| crystal | space group | case | functional | formation energy per atom [eV per atom] | observed |
|---|---|---|---|---|---|
| MgCoPdO3 | Imm2 | - | r2SCAN+U | -1.47 | - |
| SrYGaTe₄ | P1̄, no. 2 | - | r2SCAN | -1.27 | - |
| AlTiTaN₄ | P4₁22, no. 91 | - | r2SCAN | -1.42 | - |
| V₃Tc₃MnRu | R3̄m, no. 166 | - | r2SCAN+rVV10 | -0.34 | - |
| ZnGa₂ZrN₄ | Pmn2₁, no. 31 | spin-unpolarized | r2SCAN | -0.82 | - |
| LaAu₂InO₄ | P1̄, no. 2 | - | r2SCAN | -1.75 | - |
| TaVS₆ | P1̄, no. 2 | - | r2SCAN | -0.81 | - |
| ζ-V₂O₅ | - | - | r2SCAN | -2.46 | V2O5 (orthorhombic, Pmmn): formation enthalpy -1551 kJ/mol (298 K) |
| Ca₂Gd₂O₅ | C2/m, no. 12 | - | r2SCAN | -3.44 | - |
| Fe₂SiO₄ | R3m, no. 160 | - | r2SCAN | -2.04 | Fe2SiO4 (fayalite, Pnma): formation enthalpy -1438 kJ/mol (298.15 K) |
| Ca₃LaAs₃ | R3c, no. 161 | - | r2SCAN | -1.51 | - |
| WO₂ | P4₂/mnm, no. 136 | - | r2SCAN+U | -1.99 | WO2 (P21/c): formation enthalpy -570 kJ/mol, or -1.97 eV/atom (298 K) |
| NiIn₂O₅ | Cmcm, no. 63 | - | r2SCAN+U | -1.43 | - |
| Rb2PdCr2Se4 | Fmmm | - | r2SCAN+rVV10 | -0.91 | - |
| CaPt₃P₂F₂ | C2/m, no. 12 | - | r2SCAN | -1.81 | - |
| Nb₃Rh₂As₂ | C2/m, no. 12 | - | r2SCAN+rVV10 | -0.62 | - |
| Ga₂GeSb | I4̄2d, no. 122 | - | r2SCAN+rVV10 | -0.01 | - |
| Mg2ScTi2VN6 | P3m1 | - | PBEsol | -1.51 | - |
| KCaLaGd₂Y₂O₅Cl₆ | Cm, no. 8 | - | r2SCAN | -3.07 | - |
| AuIr2O2F8 | P-1 | - | r2SCAN | -1.30 | - |
| CoAlSi | P2₁/m, no. 11 | - | r2SCAN | -0.36 | - |
| TaCo2Zn | Fm-3m | - | r2SCAN | -0.22 | - |
| RbK5Si6B18 | P-3m1 | - | r2SCAN | -0.08 | - |
| K2AsSe3 | C2/m | - | r2SCAN+rVV10 | -0.85 | - |